DFT results

Crystal, Space group, Method, Result
Ag1 In1 La1 Pd1, "R3m, rhombohedral", r²SCAN, (ρλ)_max (worst transport axis) 23.6 ×10⁻¹⁶ Ω m²
In6 Ni6 Sc1, "Immm, orthorhombic", r²SCAN, (ρλ)_max (worst transport axis) 25.1 ×10⁻¹⁶ Ω m²; transport spin polarisation 10 %
Ge2 Ir1 La8, "C2/m, monoclinic", r²SCAN, (ρλ)_max (worst transport axis) 83.3 ×10⁻¹⁶ Ω m²
In1 Pt5, "C2/m, monoclinic", r²SCAN, (ρλ)_max (worst transport axis) 12.4 ×10⁻¹⁶ Ω m²